PBEsol on HSE06 geometries run on baddeleyite-type HfO2, magnesium-vacancy pair (MgHf–VO), charge +1, spin 1/2, on the O site with 3 Hf at a mean 2.08 Å, about C1 symmetry, nucleus: Hf with 7 O at 2.04 to 2.28 Å, 2.28 Å from the atom with the most spin (remark: this charge is never the stable one; the isotropic part lacks core polarization) finished: isotropic ¹⁷⁷Hf hyperfine coupling a = -13.9 MHz, axial ¹⁷⁷Hf hyperfine coupling b (A∥ = a + 2b) = -0.31 MHz